r2SCAN run on rhombohedral Mn3Na2Cl8 [R-3m] (remark: the magnetic order is undecided) finished: largest atomic magnetic moment = 4.46 μB, spontaneous magnetization = 0.19 T, E(lowest non-FM order) − E(FM) = -0.9 meV per magnetic atom
HSE06 run on MgAsN [Pnma] finished: calculated minimum direct band gap = 1.68 eV
r2SCAN run on cubic Mn4Cu3SrO12 [Im-3] finished: ρ = 6.08 g cm⁻³, formation energy with respect to competing phases = 4 meV/atom, cohesive energy per atom = 4.81 eV atom⁻¹
r2SCAN run on cubic InLiRb2F6 [Fm-3m] finished: bulk modulus B = 47 GPa
diffusion Monte Carlo on cohesion (with LDA's fixed nodes, against r²SCAN) run on NaBeP [P63/mmc] finished: DMC correction to E_coh = -0.16 eV atom⁻¹
r²SCAN+rVV10 run on La2CuAuGa4 [Amm2] finished: formation energy = -0.70 eV atom⁻¹
r2SCAN run on rhombohedral ordered Ba0.5Ca0.5CO3 [R3m] finished: ρ = 3.71 g cm⁻³, formation energy with respect to competing phases = 60 meV/atom, cohesive energy per atom = 6.02 eV atom⁻¹; vs measured: Ba0.5Ca0.5CO3 (barytocalcite, P21/m): density = 3.72 g/cm³ (X-ray density, X-ray cell)
r2SCAN run on orthorhombic AuKTe [Pmma] finished: formation energy = -0.76 eV atom⁻¹
PBE run on trigonal BeBON [P3m1] finished: total magnetic moment per atom = 0.00 μB/atom
r²SCAN+rVV10 run on NaInSe2 [R-3m] finished: reaction energy for loss of selenium as a solid = 1.29 eV atom⁻¹, mass of selenium liberated in step 1 relative to initial sample mass = 13.4 %
r2SCAN run on hexagonal Mn2Mg [P63/mmc] finished: calculated bandgap = 0.00 eV
r2SCAN run on RbNaHfF6 [Cmcm] finished: average volume per atom = 16.8 Å3/atom
r²SCAN+rVV10 run on orthorhombic SnAg2EuSe4 [I222] finished: formation energy = -0.78 eV atom⁻¹
r2SCAN run on tetragonal Be2Nb4ZrSi [I4/mcm] finished: ρ = 6.74 g cm⁻³, formation energy with respect to competing phases = 113 meV/atom, cohesive energy per atom = 5.74 eV atom⁻¹, Fermi-level density of states = 0.97 per eV per atom
r2SCAN run on CaAuSn [Pnma] finished: average volume per atom = 23.9 Å3/atom
r2SCAN run on tetragonal Be2GeO4 [I-42d] finished: total magnetic moment per atom = 0.00 μB/atom